compound & symmetry & method & result \\
\hline
(211)-oriented Y₂AlSi₂ surface & Immm & r²SCAN & surface formation energy 1.27 J/m² \\
spinel MgGa2O4 & Fd-3m & HSE06 & magnetization M 0.00 μB per atom \\